Calculated properties

baddeleyite-type hafnia, arsenic-on-hafnium substitution, charge +1, atom: O with 1 As at 1.81 Å and 2 Hf at 2.13 to 2.20 Å, 1.8 Å from the defect; DFT (r2SCAN); net Bader charge on O in the ground state: -1.24 e; change in O Bader charge relative to the perfect crystal: 0.05 e
amorphous Al2O3 between TiN(001) electrodes with 5.2 more O per nm², O atom (bonded to 3 Al at 1.77 to 1.92 Å; 2.7 Å from the defect's centre; 3.8 Å into the amorphous Al2O3 from the electrode's outer plane) at H on O's site (1.8 Å into the amorphous Al2O3 from the electrode's outer plane) in a stack; DFT (r2SCAN) (remark: one small model of the interface; the stack has a lower, rebuilt form); O Bader charge (ground state): -1.73 e; change in the atom's electron count on creating its core hole, for bands within about 1 eV of the Fermi level: 0.00
amorphous Al2O3 with 7.2 OH per nm², surface O atom (bonded to 3 Al, and to Hf of the adsorbate; 1.7 Å below the adsorbate-free surface's top heavy atom) beside intact adsorbed HfI4, coverage 0.90 per nm²; r2SCAN on r2SCAN+rVV10 geometries (remark: one small patch, and a learned potential made the glass; the surface is metastable, as it has a lower form; a bond of the surface opens); O Bader charge (ground state): -1.60 e; q_Bader(O) with the core hole (hole charge included): -0.94 e
α-cristobalite SiO₂(101) surface with 4.9 single silanol groups per nm², O atom (in C9H17HfN2O3; bonded to C and O) of the adsorbed product of the step O-Hf(C5H5)(NMe2)2* + O3 → O-Hf(NMe2)2(C5H5O3)* (earlier: HfCp(NMe2)3 binds at O-H and loses NMe2 as HNMe2), coverage 0.61 per nm²; r2SCAN on r2SCAN+rVV10 geometries (remark: the product may have lower forms; less sure, as electrons probably drifted into a level that the hole pulls down); q_Bader(O) with the core hole (hole charge included): -0.32 e; ΔN_Bader of the adsorbate (core-hole state minus ground state, overestimates charge transfer): 0.08
amorphous Si₃N₄ with areal densities of 4.3 × 10¹⁴ NH₂/cm² and 4.3 × 10¹⁴ NH/cm², O atom (in C6O6W; bonded to C; 5.4 Å above the adsorbate-free surface's top heavy atom) of reacted W(CO)6 (inserted into a surface Si-N bond), coverage 0.86 per nm²; r2SCAN on r2SCAN+rVV10 geometries (remark: one small patch, and a learned potential made the glass; the surface is metastable, as it has a lower form; other products may be lower); O Bader charge (ground state): -1.15 e; q_Bader(O) with the core hole (hole charge included): -0.68 e; ΔN_Bader of the adsorbate (core-hole state minus ground state, overestimates charge transfer): 0.16
Si(100)-(2×1), with one F on each dimer atom, O atom (in C2H4O2; bonded to C, and to Si of the surface) of reacted acetic acid (inserted into a surface Si-Si bond), coverage 0.85 per nm²; r2SCAN on r2SCAN+rVV10 geometries (remark: other products may be lower); O Bader charge (ground state): -1.40 e; q_Bader(O) with the core hole (hole charge included): -0.82 e; ΔN_Bader of the adsorbate (core-hole state minus ground state, overestimates charge transfer): 0.30
metal-insulator-metal stack of monoclinic (001) HfO₂ with (111) TiN electrodes, O atom (bonded to 3 Hf at 2.03 to 2.57 Å and 1 Ti at 2.16 Å; 2.4 Å into the monoclinic HfO2(001) from the electrode's outer plane) in a stack; DFT (r2SCAN) (remark: one small model of the interface); O Bader charge (ground state): -1.38 e; change in the atom's electron count on creating its core hole, for bands within about 1 eV of the Fermi level: -0.01
surface-hydroxylated m-ZrO₂(1̄11) (4.5 OH_br/nm²), surface O atom (bonded to 3 Zr; 2.8 Å below the surface's top heavy atom; one of 3 alike); r2SCAN on r2SCAN+rVV10 geometries; O Bader charge (ground state): -1.30 e; q_Bader(O) with the core hole (hole charge included): -0.81 e
gaseous (hexafluoroacetylacetonato)(vinyltrimethylsilane)copper (Cu(hfac)(vtms)), O atom (bonded to C and Cu; one of 2 alike), isolated molecule; r2SCAN on r2SCAN+rVV10 geometries; O Bader charge (ground state): -1.16 e; q_Bader(O) with the core hole (hole charge included): -0.70 e
anatase TiO2 (I41/amd), vacancy of O, charge +2, atom: O with 3 Ti at 1.83 to 2.05 Å, 2.4 Å from the defect; DFT (r2SCAN); net Bader charge on O in the ground state: -1.17 e; change in O Bader charge relative to the perfect crystal: -0.01 e
bixbyite indium(III) oxide (Ia3̄), sodium-on-indium substitution, charge -2, on the In site with 6 O at 2.18 Å, atom: O with 3 In at 2.07 to 2.16 Å and 1 Na at 2.34 Å, 2.3 Å from the defect; DFT (r2SCAN); net Bader charge on O in the ground state: -1.29 e; change in O Bader charge relative to the perfect crystal: 0.00 e
HZO (Pc), silicon–oxygen defect pair (Si_Hf–Oᵢ), polar orthorhombic phase, Hf and Zr in alternate (001) planes, charge 0; DFT (r2SCAN); Q_O (Bader, single atom at r = 2.7 Å from the defect centre): -1.44 e; Q_O (Bader, single atom at r = 3.1 Å from the defect centre): -1.30 e; Q_O (Bader, single atom at r = 3.3 Å from the defect centre): -1.31 e; Q_O (Bader, single atom at r = 3.4 Å from the defect centre): -1.32 e; 2-atom average of the Zr net atomic charge (Bader) at 3.5 Å from the defect center: 2.67 e; 2-atom average of the Hf net atomic charge (Bader) at 3.6 Å from the defect center: 2.65 e
bare Ru(0001) surface, O atom (bonded to C, and to Ru of the surface; one of 2 alike) of intact adsorbed CoCp(CO)2, coverage 0.99 per nm²; r2SCAN on r2SCAN+rVV10 geometries (remark: at best metastable, as a reacted form is lower); O Bader charge (ground state): -1.12 e; q_Bader(O) with the core hole (hole charge included): -0.75 e; ΔN_Bader of the adsorbate (core-hole state minus ground state, overestimates charge transfer): 0.85
p(2×1)-O/Mo(110) (0.5 ML, threefold hollow), O atom (bonded to C, and to 2 Mo of the surface) of intact adsorbed acetylacetone (enol), coverage 0.89 per nm²; r2SCAN on r2SCAN+rVV10 geometries (remark: at best metastable, as a reacted form is lower); O Bader charge (ground state): -1.23 e; q_Bader(O) with the core hole (hole charge included): -0.78 e; ΔN_Bader of the adsorbate (core-hole state minus ground state, overestimates charge transfer): 0.71
O/TiN(111) (1 ML in bulk-continuation N sites, 1/3 of the O present as OH), O atom (in ClMoO2; bonded to Mo; accepting an H bond from O; one of 2 alike) of the adsorbed product of the step O-H* + MoO2Cl2 → O-MoO2Cl* + HCl, coverage 1.08 per nm²; r2SCAN on r2SCAN+rVV10 geometries (remark: an idealized termination; the product may have lower forms); O Bader charge (ground state): -0.85 e; q_Bader(O) with the core hole (hole charge included): -0.62 e; ΔN_Bader of the adsorbate (core-hole state minus ground state, overestimates charge transfer): 0.93
IGZO (P2/m), nitrogen–tungsten defect pair (N_O–W_In), Ga and Zn ordered in rows, charge +2, on the In site with 6 O at 2.17 to 2.23 Å and the O site with 1 Ga at 1.94 Å and 3 In at 2.21 to 2.23 Å; DFT (r2SCAN); Q_O (Bader, single atom at r = 3.3 Å from the defect centre): -1.27 e; 2-atom average of the O net atomic charge (Bader) at 3.4 Å from the defect center: -1.27 e; 2-atom average of the In net atomic charge (Bader) at 3.5 Å from the defect center: 1.95 e; 2-atom average of the O net atomic charge (Bader) at 3.6 Å from the defect center: -1.30 e
bare Al(111), O atom (bonded to H and C, and to Al of the surface) of intact adsorbed MeOH, coverage 0.91 per nm²; r2SCAN on r2SCAN+rVV10 geometries; O Bader charge (ground state): -1.34 e; q_Bader(O) with the core hole (hole charge included): -1.02 e; ΔN_Bader of the adsorbate (core-hole state minus ground state, overestimates charge transfer): 0.57
gaseous formic acid (HCOOH), O atom (bonded to C), isolated molecule; r2SCAN on r2SCAN+rVV10 geometries; O Bader charge (ground state): -1.18 e; q_Bader(O) with the core hole (hole charge included): -0.63 e
Ir(111), with a quarter layer of O in fcc hollows (2×2), surface O atom (bonded to Ir, and to C of the adsorbate; 0.8 Å above the adsorbate-free surface's top heavy atom) beside reacted CH2 (split into CH (on Ir and O) and H (on Ir)), coverage 0.98 per nm²; r2SCAN on r2SCAN+rVV10 geometries (remark: other products may be lower); O Bader charge (ground state): -1.07 e; q_Bader(O) with the core hole (hole charge included): -0.72 e
4H-SiC(0001), with one H on each top Si atom, O atom (in OH; bonded to H, and to Si of the surface) of reacted atomic O (turned into OH (with H from the slab, on Si)), coverage 1.02 per nm²; r2SCAN on r2SCAN+rVV10 geometries (remark: other products may be lower); O Bader charge (ground state): -1.45 e; q_Bader(O) with the core hole (hole charge included): -0.85 e; ΔN_Bader of the adsorbate (core-hole state minus ground state, overestimates charge transfer): 0.21
a-Al₂O₃ between two TaN(001) contacts (4.8 extra O/nm²), O atom (bonded to 4 Al at 1.87 to 2.01 Å; 3.8 Å into the amorphous Al2O3 from the electrode's outer plane) in a stack; DFT (r2SCAN) (remark: one small model of the interface; the stack has a lower, rebuilt form); O Bader charge (ground state): -1.75 e; change in the atom's electron count on creating its core hole, for bands within about 1 eV of the Fermi level: 0.00
bare W(110) surface, O atom (bonded to C and Si, and to W of the surface) of intact adsorbed SiMe3(OMe), coverage 0.88 per nm²; r2SCAN on r2SCAN+rVV10 geometries; O Bader charge (ground state): -1.38 e; q_Bader(O) with the core hole (hole charge included): -0.84 e; ΔN_Bader of the adsorbate (core-hole state minus ground state, overestimates charge transfer): 0.36
titanium disilicide (Fddd), Oᵢ migration, with a the shortest axis and c the longest, at the highest saddle for diffusion within the (010) plane, O next to 2 Si and 1 Ti; DFT (r2SCAN); Bader charge on O: -1.58 e; volume of the O atom's Bader basin: 10.2 Å³
B4 zinc(II) oxide, oxygen interstitial, charge 0, atom: O with 1 O at 1.47 Å and 2 Zn at 1.94 Å, part of the defect; DFT (r2SCAN); net Bader charge on O in the ground state: -0.72 e; change in O Bader charge relative to the perfect crystal: 0.55 e